We ran DFT (r2SCAN) on ordered InP₀.₅As₀.₅ (F-43m) and found that its theoretical band gap is 0.5 eV. When Ga2SeS (P-6m2) is calculated with PBE+D3(BJ), the lowest zone-center optical phonon frequency (negative if imaginary) is 22.52 cm^-1. We ran hybrid DFT (HSE06) on ScGaAlN₃ (I4mm) ((001) biaxial strain, ε = -3%) and found that its theoretical lowest direct bandgap is 1.887 eV. We ran WC on HfTaN₂ (P-6m2) (cell parameters taken from HfMoN₂) and found that its DOS within ~0.2 eV of EF is 0.427 states/eV per atom and its mean carrier speed at the Fermi energy is 3.842 10⁵ m/s.